Computed values

crystal  case  theory  remark  result
gaseous SiCl(OEt)  name: chloro(ethoxo)silicon  G0W0@ωB97X-D3(BJ)//ωB97X-D3(BJ)  -  binding energy of occupied level 7 (counted from the highest, with levels of like energy grouped) 16.7 eV; binding energy of occupied level 8 (counted from the highest, with levels of like energy grouped) 17.9 eV
α-cristobalite SiO2(101) with single silanols (one OH per surface Si) at 4.9 per nm²  reaction O-WF5* + AlMe3 → O-WMeF4* + AlMe2F (ligand swap with a co-reactant; following O-H* + WF6 → O-WF5* + HF; the grafted W is bonded to one O of the surface), slab model with a 1.63 nm² lateral cell  r2SCAN+rVV10  not checked against measurements; a higher saddle may lie on the way; a lower path may exist  activation barrier (from the adsorbed state) 0.78 eV; transition-state energy (relative to the separated reactants) -0.32 eV; reverse barrier (from the adsorbed products) 0.38 eV
self-supporting (101)-cut sheet of tetragonal anatase (I41/amd) TiO2 made up of 6 layers of cations  2x1 cell, bare film, Dy-doped at 2 Ti sites with 1 O vacancy, cell area 39 Å², dopants in the 2nd cation layer  LDA on r2SCAN+rVV10 geometries  not checked against measurements  solution energy (taking up bixbyite Dy2O3 and giving off rutile TiO2) 0.958 eV per Dy; change on doping in the vacuum-level step (face near the dopants minus far face) -0.41 eV
gaseous Si(OMe)2(OiPr)  name: isopropoxodimethoxosilicon  binary-encounter-Bethe (BEB) theory on G0W0 levels//ωB97X-D3(BJ)  not checked against measurements  total electron-impact ionization cross section at 50 eV 21.3 Å²; total electron-impact ionization cross section at 70 eV 22.9 Å²; total electron-impact ionization cross section at 100 eV 22.6 Å²; total electron-impact ionization cross section at 200 eV 18.2 Å²; total electron-impact ionization cross section at 500 eV 10.9 Å²; total electron-impact ionization cross section at 1000 eV 6.62 Å²